Simulation summary

When the reaction O-H* + Hf(NMe2)4 → O-Hf(NMe2)3* + HNMe2 (first ligand exchange) on 2×1-reconstructed Ge(100) with OH and H sharing each dimer and no alternation of the OH side along the row (1.28 nm² surface cell) is calculated with r2SCAN+rVV10, the zero-point correction to the adsorption energy before reaction is 0.00 eV and the zero-point correction to the reaction energy (from the separated reactants to the separated products) is 0.03 eV.
We ran PBE0-D3(BJ)/SMD//B3LYP-D4 with 12 explicit outer waters on the aqueous hydrolysis step [Al(C10H12N2O8)]⁻ + H2O → [Al(C10H12N2O8)(OH)]²⁻ + H⁺ (ligand, in any protonation state: ethylenediaminetetraacetate) (remark: the same calculation in ωB97M-V/SMD missed its lab check; the method's mean absolute error on like measurements is 2.2 log units) and found that its pKa at 25 °C is 7.1.
When NH2⁺ formation by elimination of neutral GaF from gas-phase GaF(NH2)⁺ is calculated with ωB97M-V//ωB97X-D3(BJ) (remark: not checked against measurements), the dissociation energy at 0 K is 4.39 eV.
We ran harmonic transition-state theory on optB88-vdW//rev-vdW-DF2 on the elementary step SiH2I2* + * → SiH2I* + I* on NbSi2(10-12) with Si termination (remark: the same calculation in rev-vdW-DF2 missed its lab check on barriers; a bond is so stretched that an adsorbate may be little more than its pieces; it probably has a faster way to split) and found that its log10 of the backward rate constant in s⁻¹ (300 °C, per site at unit coverages) is 6.5.
We ran r2SCAN + Boltzmann transport with a constant mean free path on hexagonal Ni3Li5N3 [P-62m] (after r2SCAN structural relaxation) (remark: this method missed its lab check; a component's sign depends on the scattering that is assumed; so anisotropic that a polycrystal's value can lie far from the mean; numerically unsure, as it hardly conducts in one direction) and found that its ordinary weak-field Hall coefficient at 295 K (negative if electron-like) (field along a) is 0.100 ×10⁻¹⁰ m³/C, its ordinary weak-field Hall coefficient at 295 K (negative if electron-like) (field along c) is -16.3 ×10⁻¹⁰ m³/C and its ordinary weak-field Hall coefficient at 295 K (negative if electron-like) (averaged over directions) is -5.38 ×10⁻¹⁰ m³/C.
We ran transition-state theory on rev-vdW-DF2//r2SCAN+rVV10 on Hf(NO3)4 adsorbed on a full inhibitor layer of (dimethylamino)trimethylsilane (bound by SiMe3(NMe2) → SiC5H14N* + ½ H2; 2.0 per nm²) on clean tungsten (110) surface (1.48 nm² supercell) (remark: not checked against measurements; the adsorbed precursor is ionized, so this holds only at about one per cell; with estimated vibrations) and found that its Arrhenius activation energy of molecular desorption (250 °C) is 0.94 eV, its log10 of the rate constant of molecular desorption in s⁻¹ (150 °C) is 6.4, its log10 of the rate constant of molecular desorption in s⁻¹ (250 °C) is 8.6 and its log10 of the rate constant of molecular desorption in s⁻¹ (350 °C) is 10.0.
We ran RPBE on a single Al adatom on bare WC(0001), ending in W (unreacted with the surface) (remark: the same calculation in r2SCAN+rVV10 missed its lab check) and found that its binding energy against the free atom (positive if bound) is 2.78 eV.
We ran LAK on r2SCAN geometries on a Ga atom (neighbours O at 1.86, 1.87, 1.88 and 1.89 Å; nearest metal Ga at 3.10 Å; 4.35 Å from the defect) at an O vacancy holding one H (charge 0; as H on metal; the missing O was bonded to 2 In and 1 Ga; nearest metals In at 2.0 Å, Zn at 2.2 Å, Zn at 2.6 Å, Zn at 2.7 Å and Ga at 2.9 Å) in a-InGaZnO4 cooled at a rate of 270 × 10¹² K/s (remark: not checked against measurements; a learned potential made the glass; it may ionize in a larger cell; the isotropic part lacks core polarization) and found that its isotropic ⁶⁹Ga hyperfine coupling is 42.8 MHz, its principal ⁶⁹Ga hyperfine value (smallest in size) is 41.5 MHz, its principal ⁶⁹Ga hyperfine value (middle in size) is 41.7 MHz and its principal ⁶⁹Ga hyperfine value (largest in size) is 45.1 MHz.
When Pd at the Σ3 (111)[1-10] symmetric tilt grain boundary in fcc Cu (one solute atom per 0.66 nm²) is calculated with r2SCAN meta-GGA (remark: only its sign was checked against measurements), the Rice-Wang change in the work of separation per solute atom (negative if embrittling) (solute at its most stable site on either fracture surface) is -0.20 eV and the change in the work of separation per area (solute at its most stable site on either fracture surface) is -0.05 J/m².
We ran RPBE + a wind-force scattering model on the jump of one solute V atom into a neighboring Ir vacancy in Ir [Fm-3m] (2.72 Å jump with fractional vector 0, 0.5, 0.5) (remark: the same calculation in r2SCAN missed its lab check; not relaxed in its magnetic state; its sign is often wrong in transition metals) and found that its electron-wind coefficient K, the wind's effective charge times the resistivity (negative if pushed along the electron flow) (current along the jump) is 154 μΩ cm.
When the reaction SiH2Cl2(g) + H* → SiH2Cl* + HCl(g) (exchange with a surface group; the two bonds swap partners) at a surface C atom at a step's edge on H-covered 4H-SiC(0001) with bilayer steps (2.62 nm² cell) is calculated with rev-vdW-DF2//r2SCAN+rVV10 (remark: not checked against measurements), the activation barrier (from the adsorbed state) is 3.30 eV, the transition-state energy (relative to the separated reactants) is 2.99 eV, the reverse barrier (from the adsorbed products) is 2.03 eV and the overall barrier (largest rise from any state to a later one, desorption included) is 3.30 eV.
We ran r2SCAN meta-GGA on an arsenic–boron divacancy (Vac_As–Vac_B) in c-BAs (lowest-energy configuration for each charge state) (remark: not checked against measurements) and found that its relaxation volume (charge +1, Fermi level at the valence band top) is 1.0 Å³, its relaxation volume (charge +1, Fermi level at the conduction band bottom) is -0.2 Å³, its slope of the formation energy with tensile biaxial strain in the (001) plane (charge +1, Fermi level at the valence band top) is -13 meV/%, its slope of the formation energy with tensile strain under uniaxial stress along [110] (charge +1, Fermi level at the valence band top, minimum over orientations) is -19 meV/% and its slope of the formation energy with tensile strain under uniaxial stress along [110] (charge +1, Fermi level at the valence band top, maximum over orientations) is 6 meV/%.
We ran HSE06-D3(BJ)//r2SCAN+rVV10 on the reaction O-H* + GaEt3 → O-GaEt2* + C2H6 (first ligand exchange) on rutile SnO2(110), hydroxylated with 4.7 terminal OH/nm² and 4.7 bridging OH/nm² (1.29 nm² surface cell) (remark: not checked against measurements; other bonds change too; sensitive to the slab's thickness) and found that its reaction energy (from the separated reactants to the separated products) is -2.21 eV, its reaction energy (from the separated reactants to the adsorbed products, before desorption) is -2.47 eV and its desorption energy of the gaseous product is 0.26 eV.
When Sb at the Zn position (Sb_Zn) in B4 ZnO (charge +2, spin 1/2, about C3v symmetry, nucleus: Sb with 4 O at 1.99 Å, part of the defect and with the most spin) is calculated with HSE06 hybrid DFT (remark: this charge is never the stable one), the net f spin on the atom (in its PAW sphere) is 0.035 electrons.
When antipolar orthorhombic Pbca Hf0.5Zr0.5O2 with an yttrium cation fraction of 6.25% and a compensating oxygen-vacancy concentration of 1.56% of O sites (ε_xx = ε_yy = +3% referred to the polar phase's (111) plane, this phase's own lowest-energy orientation, one SQS realization, Hf15Zr15Y2O63) is calculated with DFT-LDA (remark: not checked against measurements), the energy relative to the polar Pca21 film is -5.8 meV per formula unit.
We ran PBE0-D3(BJ)//ωB97X-D3(BJ) on dissociative attachment (e + IF → I⁻ + F, gas phase) (remark: not checked against measurements) and found that its thermochemical threshold energy at 0 K is -0.35 eV.